First-principles data

an isolated neutral In–Au atom pair (lowest electronic state found, relative to the separate atoms) was studied in scalar-relativistic r²SCAN (remark: not checked against measurements), where its interaction energy (0.4 Å apart) equals 8466.9 eV, its interaction energy (0.45 Å apart) equals 5899.5 eV, its interaction energy (0.5 Å apart) equals 4249.2 eV, its interaction energy (0.6 Å apart) equals 2364.1 eV, its interaction energy (0.7 Å apart) equals 1363.4 eV and its interaction energy (0.8 Å apart) equals 807.2 eV.

Within GGA-PBEsol, an erbium-on-indium substitution in zinc-blende InAs (neutral charge state) (remark: the host's gap nearly or wholly closes in this functional) is found to have a stretching force constant between Er and As (the 4 nearest As) of 6.0 eV/Å².

Within B2GP-PLYP-D3(BJ)//ωB97X-D3(BJ), the process AsOBr₂(g) + e⁻ → AsBr₂(g) + O⁺(g) + 2e⁻ (remark: not checked against measurements) is found to have a thermochemical threshold energy at 0 K of 16.87 eV.

Si–C bond cleavage by aqueous F⁻ in the low-k organosilicate cluster model Si(CH₃)₃-CH₃ (3 further explicit waters, etchant at 1 mol/L, direct path with no adduct) was studied in ωB97M-V/SMD//B3LYP-D4 (remark: this method missed its lab check; B3LYP-D4 and ωB97M-V disagree, so the saddle may be misplaced), where its Gibbs energy barrier at 25 °C (largest rise from the reactants or any minimum reached first) equals 193.7 kJ/mol, its log10 of the Eyring rate per bond in s⁻¹ (25 °C, 1 mol/L of etchant) equals -21.1 and its log10 of the second-order Eyring rate constant per bond in L mol⁻¹ s⁻¹ (25 °C, dilute limit) equals -21.1.

An O atom (bonded to 1 In, 1 Ga and 1 Zn; 3.34 Å from the defect) at interstitial H (charge -1; as a hydroxyl; nearest metals Ga at 2.3 Å, In at 2.4 Å, Zn at 2.7 Å, In at 2.7 Å and Zn at 2.8 Å) in amorphous oxide with a metal composition of In:Ga:Zn = 2:1:2 was studied in LAK on r²SCAN geometries (remark: such values missed their lab check; a learned potential made the glass; it may ionize in a larger cell; metals trap two of the electrons, and in HSE06 such forms are almost never as stable as charge +1), where its quadrupole coupling C_Q of ¹⁷O equals -5.28 MHz.

The jump of one matrix aluminum atom into an adjacent vacant aluminum site in MoAl₅ (#167) (2.76 Å jump with fractional vector 0.32, 0.33, -0.09, from the 12c Al site to the 18e Al site) was studied in RPBE + a wind-force scattering model (remark: the same calculation in r2SCAN missed its lab check; the calculated sign isn't robust; its sign is often wrong in transition metals), where its electron-wind coefficient K, the wind's effective charge times the resistivity (negative if pushed along the electron flow) (current along the jump) equals -4 μΩ cm.

SiH2Cl2 adsorbed on α-cristobalite SiO2(101) with 2.4 OSiMe3 and 2.4 OH per nm² (coverage 0.61 per nm², intact) was studied in RPA+rSE@PBEsol//r²SCAN+rVV10 (remark: not checked against measurements; distant slab atoms move, so it may depend on the cell's size; one of several forms of this termination), where its adsorption energy (negative if bound) equals -0.46 eV.

Within rev-vdW-DF2, the reaction CH3CH2CH2C* → CH3CH2CHC* + H* on Ir(111) (remark: this method missed its lab check) is found to have an activation barrier from the adsorbed reactant of 0.72 eV.